Calculated properties

The reaction Ge-O + HBr → Ge-Br + H-O of one molecule with one Ge-O bond in GeO2 with an amorphous structure (initial state with the molecule next to one 1.75 Å bond chosen for a low-lying TS, where the attacked Ge has 4 O neighbors and the leaving O has 2 Ge, at 127° to that bond) was studied in r²SCAN+rVV10 (remark: a learned potential made the glass), where its net charge on the attacked Ge by Bader partitioning equals 2.51 e, its net Bader charge on the departing O equals -1.24 e, its net Bader charge on the reacting molecule's Br equals -0.19 e and its Bader charge of the transferred hydrogen equals 0.20 e.
Within ωB97M-V//ωB97X-D3(BJ), the reactant complex of the gas-phase abstraction Pt(acac)2 + NH2 → Pt(CH3C(O)CHC(CH2)O)(acac) + NH3 (doublet; acac: acetylacetonate) (remark: not checked against measurements) is found to have a 298 K enthalpy referenced to the isolated reactants of -15.2 kJ/mol.